HSE06+D3(BJ) gives Sb substituting for S (site 1 of 4) in Nb2MoVS8 in P-6m2 (12.5% Sb) a density of states within about 0.4 eV of the Fermi energy of 0.191 states/eV per atom, a spin polarization ratio near the Fermi energy of -26.44 %, a net magnetic moment of the simulation cell (spin only) of 0.172 μ_B and a maximum local spin moment of 1.042 μ_B.
r2SCAN+rVV10 gives a neutral silicon antisite on the iridium site (Si(Ir)) in orthorhombic IrCo₃Si₂ in #26 (calculated in a cell of 24 atoms) a density of states within about 0.4 eV of the Fermi energy of 0.512 states/eV per atom, a spin polarization ratio near the Fermi energy of -25.02 %, a net magnetic moment of the simulation cell (spin only) of 7.7 μ_B and a maximum local spin moment of 1.331 μ_B.
OFR2 gives a zirconium dopant on a gallium site (Zr(Ga)) in Cr₂GaC MAX phase (12.5% Zr doping) a density of states within about 0.4 eV of the Fermi energy of 0.835 states/eV per atom.
rSCAN predicts that the neutral titanium vacancy (V(Ti)) in tetragonal TiAl₂ in #139 (calculated in a cell of 27 atoms) has a density of states within about 0.4 eV of the Fermi energy of 0.611 states/eV per atom.
r2SCAN+D3(BJ) gives trigonal PtSeTe in #164 a density of states within about 0.4 eV of the Fermi energy of 0.329 states/eV per atom.
HISS gives Cd substituting for Sn in In6Sn in R-3 (1 in 5) a density of states within about 0.4 eV of the Fermi energy of 0.451 states/eV per atom.
DFT-PBEsol gives tetragonal Na₄PtO₄ in #87 (remark: doubtful: a missing or small moment may come from starting with too little spin, or none) a density of states within about 0.4 eV of the Fermi energy of 0.754 states/eV per atom.
optB86b-vdW predicts that As substituting for Si in A15 V3Si in Pm-3n (1 in 8) has a density of states within about 0.4 eV of the Fermi energy of 1.243 states/eV per atom.
r2SCAN+D3(BJ) predicts that orthorhombic NbMo₂ReS₈ in #25 has a density of states within about 0.4 eV of the Fermi energy of 0.360 states/eV per atom.
HSE12 predicts that triclinic HfTi₂N₃ in #2 has a density of states within about 0.4 eV of the Fermi energy of 0.311 states/eV per atom.
DFT-PBEsol gives Ca2RhAgN in P4/mmm a density of states within about 0.4 eV of the Fermi energy of 0.386 states/eV per atom, a G_Hill of 43.89 GPa, an isotropic Young's modulus in the Voigt–Reuss–Hill (VRH) scheme of 112.0 GPa, a single-crystal elastic constant C11 of 129.0 GPa, a single-crystal elastic constant C12 of 21.70 GPa and a single-crystal elastic constant C13 of 49.93 GPa.
DFT-PBEsol gives a mercury dopant on a gold site (Hg(Au)) in hexagonal Ti₃Ni₂Au₃ in #189 (1 of 9 replaced) a density of states within about 0.4 eV of the Fermi energy of 0.931 states/eV per atom.